Task: estimate the BLYP result for the (010) surface plane of orthorhombic NbW (space group Cmmm) (thickness t = 6.8 Å).
Answer: vacuum work function 3.84 eV

Task: estimate the HSE06@PBE result for the (110) surface plane of chalcopyrite silver selenogallate (space group I-42d) (thickness t = 6.4 Å).
Answer: ionisation energy 6.45 eV